| crystal | space group | functional | shear sound speed (polycrystalline) [km/s] | Debye temperature from elastic constants [K] | expt. |
|---|---|---|---|---|---|
| Al4PAsSb2 | Cm | MACE-MPA-0 (machine-learned potential) | 2.785 | 314.8 | - |
| rock-salt CsI | - | DFT-PBEsol | 1.071 | 93.23 | CsI (CsCl structure, Pm-3m): Debye temperature 126.2 K (from elastic constants, near 0 K); CsI (CsCl type, Pm-3m): transverse speed of sound 1.276 km/s (286 K, Hill average of single-crystal elastic constants, ultrasonic pulse) |
| TaAgPd | Ama2 | SevenNet-0 (machine-learned potential) | 1.576 | 207.6 | - |
| Mg4BiSbN6 | Cm | DFT-PBEsol | 3.260 | 449.8 | - |
| YScSn2 | Amm2 | DFT-PBEsol | 2.354 | 268.0 | - |
| NbRuIrCu | Pmmm | HSEsol | 2.950 | 410.7 | - |
| Cu4MnSe4 | I-42m | DFT-PBEsol | 2.094 | 264.1 | - |
| ordered LaSb0.25As0.75 | Pm-3m | DFT (LDA) | 2.502 | 269.0 | - |